At the r2SCAN with HSE06 band edges level, interstitial hydrogen (Hᵢ) in Mg₂C in Fm3̄m (remark: further charges may be stable) shows a transition level above valence band (+1/-1) of 1.37 eV and a transition level below conduction band (+1/-1) of 0.03 eV.